Simulation summary

With DFT (PBEsol), we obtain for the InP(110) surface (6.2 Å slab) an average nearest-neighbor distance of 2.529 Å, a slab thickness between the outermost nuclei of 4.611 Å and a smallest interatomic separation of 2.511 Å. Calculations on the BaF4Sr(100) surface (space group No. 129) (8.4 Å slab) with DFT (r2SCAN) yield an average nearest-neighbor distance of 2.503 Å, a slab thickness between the outermost nuclei of 6.534 Å and a smallest interatomic separation of 2.400 Å. With DFT (PBEsol), we obtain for the LiRbS(100) surface (space group No. 129) (10.9 Å slab) an average nearest-neighbor distance of 2.689 Å, a slab thickness between the outermost nuclei of 9.072 Å and a smallest interatomic separation of 2.379 Å. With DFT (PBEsol), we obtain for the (11-20) surface of Zr2CN (space group R-3m) (8.2 Å film) an average nearest-neighbor distance of 2.192 Å, a slab thickness between the outermost nuclei of 6.480 Å and a smallest interatomic separation of 2.112 Å. With PBE+D3(BJ), we obtain for a free-standing 2D crystal of BiSbSeTe2 (space group No. 160) (layer count 1) an average nearest-neighbor distance of 3.010 Å, a thickness d from the bottommost to the topmost atom of 7.180 Å and a cell length a of 4.218 Å. With PBE+D3(BJ), we obtain for a free-standing 2D crystal of InSbSe3 (space group No. 160) (layer count 1) an average nearest-neighbor distance of 2.766 Å, a thickness d from the bottommost to the topmost atom of 6.592 Å and a cell length a of 3.991 Å. Calculations on the CdSe5Zn4(11-20) surface (space group No. 160) (4.0 Å slab) with DFT (PBEsol) yield an average nearest-neighbor distance of 2.389 Å, a slab thickness between the outermost nuclei of 2.808 Å and a smallest interatomic separation of 2.364 Å. Calculations on the O4TiW(100) surface (space group No. 119) (5.9 Å slab) with DFT (PBE) yield an average nearest-neighbor distance of 1.867 Å, a slab thickness between the outermost nuclei of 5.963 Å and a smallest interatomic separation of 1.715 Å. With DFT (r2SCAN), we obtain for the TaTi2W3(11-20) surface (space group No. 156) (6.7 Å slab) an average nearest-neighbor distance of 2.682 Å, a slab thickness between the outermost nuclei of 4.566 Å and a smallest interatomic separation of 2.636 Å. With DFT (PBEsol), we obtain for the (110) surface of Ti4CN3 (space group P4/mmm) (8.5 Å film) an average nearest-neighbor distance of 2.033 Å, a slab thickness between the outermost nuclei of 6.541 Å and a smallest interatomic separation of 1.931 Å. Calculations on the C2NbTi(11-20) surface (space group No. 166) (7.7 Å slab) with DFT (r2SCAN) yield an average nearest-neighbor distance of 2.118 Å, a slab thickness between the outermost nuclei of 6.189 Å and a smallest interatomic separation of 2.037 Å. Calculations on the (110) surface of B2 NiAl (space group Pm-3m) (8.1 Å film) with DFT (PBEsol) yield an average nearest-neighbor distance of 2.428 Å, a slab thickness between the outermost nuclei of 6.212 Å and a smallest interatomic separation of 2.381 Å. With DFT (PBEsol), we obtain for the (11-20) surface of InGaS3 (space group R3c) (9.5 Å film) an average nearest-neighbor distance of 2.341 Å, a slab thickness between the outermost nuclei of 9.422 Å and a smallest interatomic separation of 2.238 Å. Calculations on the LaO8Si2Ta(100) surface (space group No. 119) (10.3 Å slab) with DFT (PBEsol) yield an average nearest-neighbor distance of 1.730 Å, a slab thickness between the outermost nuclei of 9.238 Å and a smallest interatomic separation of 1.588 Å. With DFT (PBE), we obtain for the (11-20) surface of Ge3Si2C3 (space group P3m1) (4.9 Å film) an average nearest-neighbor distance of 1.904 Å, a slab thickness between the outermost nuclei of 4.783 Å and a smallest interatomic separation of 1.373 Å. With DFT (r2SCAN), we obtain for the Al3Cu(111) surface (space group No. 221) (6.7 Å slab) an average nearest-neighbor distance of 2.685 Å, a slab thickness between the outermost nuclei of 4.521 Å and a smallest interatomic separation of 2.640 Å.